Computed values

We ran r2SCAN on Os migration by the vacancy mechanism in NbN [P-6m2] (on N's site, paired with a vacancy of N, rich limits set by the pure elements or spontaneous vacancies, ignoring other compounds) (remark: this method missed its lab check; may not be converged with the cell's size; diffusion in real samples may be far faster) and found that its activation energy of diffusion with equilibrium vacancies (Nb-rich) is 3.41 eV and its activation energy of diffusion with equilibrium vacancies (N-rich) is 6.07 eV. When RuCp adsorbed on Al/Ru-terminated RuAl(110) is calculated with RPBE//rev-vdW-DF2 (remark: the same calculation in rev-vdW-DF2 missed its lab check), the formation energy (against Ru(s), CH4(g) and H2(g)) is 6.06 eV. We ran rev-vdW-DF2 on a CN adlayer on Al-terminated D0₂₃ ZrAl₃(110) (1.47 nm² cell) (remark: the surface itself rearranges; may be far too high, as forms that rebuild the surface were set aside) and found that its work function (9.5 per nm²) is 4.71 eV. When a C vacancy near the SiO₂/4H-SiC(11̄00) interface (2.1 Å into the 4H-SiC from interface 2, at a site bonded to 4 Si) is calculated with TASK (remark: one site in one model; the same calculation in HSE06 missed its lab check), the transition level above valence band of 4H-SiC (0/-1) is 2.47 eV and the transition level above valence band of 4H-SiC (-1/-2) is 2.60 eV. We ran r²SCAN+rVV10//rev-vdW-DF2 on NiCp(NO) adsorbed on Al/Ni-terminated NiAl(110) precovered with 12.8 Al per nm² (0.94 nm² cell) (remark: the same calculation in rev-vdW-DF2 missed its lab check on clean surfaces; the surface itself rearranges; it binds differently on the clean surface) and found that its change in adsorption energy from the clean surface (positive if weaker) is -0.94 eV. When the reaction Al(OCH3)3* + 3 H* (on O) → Al vacancy holding 3 H + Al(OCH3)3(g) at a top Al atom (originally bonded to 3 O) on α-Al₂O₃ (0001), clean surface (1.37 nm² cell) is calculated with RPBE//r²SCAN+rVV10 (remark: not checked against measurements), the desorption energy of the etch product is 5.13 eV. We ran harmonic transition-state theory on rev-vdW-DF2 on cleavage of SiH₂I₂* into SiHI₂* + H* on a CoSi₂(111) slab terminated by Si and pre-covered by 3.4 acac per nm² (1.49 nm² cell, acac: acetylacetonate) (remark: this method missed its lab check on clean surfaces' barriers; the surface itself rearranges; the layer rearranges into a lower form than its reference; the layer has a lower arrangement that the search missed; counts from the reactant's rearranged layer; the top may be too high, as its layer is in a higher form than the reactant's) and found that its log10 of the forward rate constant in s⁻¹ (200 °C) is -0.4, its log10 of the forward rate constant in s⁻¹ (300 °C) is 1.9 and its log10 of the forward rate constant in s⁻¹ (400 °C) is 3.5. When an O vacancy with added Cl near the interface of amorphous HfO₂ on monolayer MoS₂ (1.1 Å into the amorphous HfO2 from interface 1) is calculated with HSE06+D3(BJ) (remark: one site in one model), the net spin moment (charge state +1) is 0.00 μB, the length of the Cl atom's shortest bond, to Hf (charge state +1) is 2.488 Å and the intrinsic atomic orbital (IAO) charge of the Cl atom (charge state +1) is -0.26 e.